Computed values

[r2SCANh] AlNaH4 in P2_1/c: calculated band gap = 4.59 eV
[hybrid DFT (HSE06)] ZrGaMgN3 in R3m: calculated band gap = 2.61 eV
[r2SCAN+rVV10] InScPt2Te5 in R-3m: calculated band gap = 0.00 eV
[an optimally tuned hybrid with spin-orbit coupling] Nowotny–Juza MgLiAs: calculated band gap = 2.22 eV
[DFT (r2SCAN)] Pt2Ca2O5 in P2_1/m: calculated band gap = 1.61 eV
[DFT (r2SCAN)] GaTlO3 in R-3: calculated band gap = 0.75 eV
[r2SCAN+U] Ni3SiO5 in P-1: calculated band gap = 1.90 eV
[hybrid DFT (HSE06)] GaCuBaP2 in Imma: calculated band gap = 0.40 eV
[DFT (r2SCAN)] SrGePN3 in P2_1/c: calculated band gap = 2.43 eV
[r2SCAN+rVV10] GeNb2O7 in Pnna: calculated band gap = 2.45 eV
[hybrid DFT (HSE06)] FeMgCsH7 in C2: calculated band gap = 3.61 eV
[G0W0 with spin-orbit coupling] RbZnSb in P-6m2: calculated band gap = 1.09 eV